First-principles data

unimolecular decomposition SiH2F2⁻ → H⁻ + SiHF2 in vacuum by ωB97M-V//ωB97X-D3(BJ) (remark: not checked against measurements; the ion is at best metastable) -> dissociation energy D_0 2.50 eV
4H-SiC (P63mc, no. 186), Ta_Si, 4H polytype, quasicubic silicon site, +1 charge state, defect density 1 × 10²⁰ cm⁻³, without phonon-electron scattering, orientational average by r²SCAN + T-matrix and Boltzmann transport (remark: this method missed its lab check on dopants that give free carriers; the defect's scattering is probably a little low) -> κ_lat(200 K) 181 W/(m K), κ_lat(400 K) 107 W/(m K), κ_lat(600 K) 78.3 W/(m K)
tetragonal (P42/nmc) phase of Hf0.5Zr0.5O2 with cation-site Ta on 3.12% of cation sites and anion-site N on 1.56% of anion sites, cell and ions relaxed to zero stress, single Zr16Hf15TaO63N SQS cell by HSE06 (remark: not checked against measurements) -> calculated electronic band gap (counting any defect levels) 5.36 eV
tetragonal (P42/nmc) Hf0.5Zr0.5O2 with Y on 12.5% of the cation sites and Nb on 12.5% of the cation sites, stress-free, one quasi-random Hf12Zr12Y4Nb4O64 cell by HSE06 (remark: not checked against measurements) -> calculated electronic band gap (counting any defect levels) 4.94 eV
amorphous SiO2 with 4.1 OH per nm², reaction Ru(tmm)(CO)3 → Ru(tmm)(CO)2* + CO (Ru(tmm)(CO)3 = tricarbonyl(trimethylenemethane)ruthenium) at a full inhibitor layer of CF3COOH (bound by CF3COOH + OH* → C2O2F3* + H2O; 3.4 per nm²), 1.45 nm² cell, gas at 10 Pa by transition-state theory on ωB97M-V//r²SCAN+rVV10 (remark: not checked against measurements; an unconfirmed saddle; one patch of a glass that a learned potential made; the slab has a lower form; with estimated vibrations) -> log10(k/s⁻¹) from the adsorbed state at 250 °C -6.8
amorphous phase of InGaZnO4, reaction Ga-O + HF → Ga-F + H-O of one molecule with one Ga-O bond, for one 2 Å Ga–O bond chosen for a low-energy transition state, attacked Ga bonded to 5 O, leaving O bonded to 2 Ga and 2 In at 93°, 100° and 121° to that bond by PBE0-D3(BJ) on r²SCAN+rVV10 geometries (remark: the same calculation in r2SCAN+rVV10 missed its lab check on reaction energies; a learned potential made the glass; other bonds change too; the search is unsure in glasses with a metal; the molecule splits at another bond first; the attacked bond doesn't fully break) -> energy of reaction from the separated gas molecule and glass, negative when energetically favored -0.91 eV
elementary step RhCl(PF3)2* → RhCl(PF3)* + PF3* on Rh(111) at an Si precoverage of 10.2 nm⁻², cell cross-section 1.57 nm^2 by RPBE//rev-vdW-DF2 (remark: the surface itself rearranges; only an estimate, as no saddle converged) -> transition-state level on the energy profile, with the gas-phase reactant as zero -1.81 eV
AsH3 adsorbed on the clean Cu2O(111) surface, molecular adsorption, coverage 0.81 nm⁻² by RPBE-D3//r²SCAN+rVV10 (remark: not checked against measurements; distant slab atoms move, so it may depend on the cell's size; the surface is metastable, as it has a lower form) -> E_ads (negative for stable adsorption) -1.31 eV
wurtzite GaN (P63mc), Fe on Ga's site next to a vacancy of N, charge 0, spin 2, about Cs symmetry, nucleus: Ga with 3 N at 1.94 to 1.96 Å, 3.05 Å from the atom with the most spin, mean of 2 alike by HSE06 -> ⁶⁹Ga nuclear quadrupole coupling eQV_zz/h 34.6 MHz, asymmetry parameter of the electric-field-gradient (EFG) tensor 0.19, spin density integrated over the atom's Voronoi cell -0.007 electrons, integrated s spin density inside the atomic PAW sphere -0.001 electrons, p-orbital spin population in the atom's PAW sphere -0.004 electrons
MnP-type NiSi(010) / hcp Ti(0001) junction, written bottom/top, 1:4 surface unit cells matched, mismatch strain up to 2.7%, each crystal twisted by 13° from the previous one (close-packed rows) by r2SCAN (remark: an idealized interface; a lower structure may exist) -> interlayer spacing (between the lower NiSi and the upper Ti) 0.31 Å, closest Si–Ti contact between the NiSi below and the titanium above 2.55 angstrom, closest Ni–Ti contact between the NiSi below and the titanium above 2.50 angstrom
amorphous Si3N4 with 4.3 NH2 and 4.3 NH per nm², (cyclopentadienyl)trimethoxohafnium adsorbed, 1.16 nm² cell by rev-vdW-DF2//r²SCAN+rVV10 (remark: not checked against measurements; one patch of a glass that a learned potential made; the slab has a lower form) -> molecular adsorption energy (negative if bound) -1.03 eV
Si (001) (2×1 phase, H-capped elsewhere), band of the Si-H stretch of SiH bonded to Ge and two Si (one mode per cell) at the reacting site after the step Si2H6(g) → Si2H5* + H* (at the two atoms of one dimer (bare Si and bare Ge)), supercell cross-section 2.4 nm² by PBEsol (remark: not checked against measurements; the product may have lower forms; rough, from few k-points) -> absolute IR intensity A per cell (E ∥ surface, both directions summed) 16 km/mol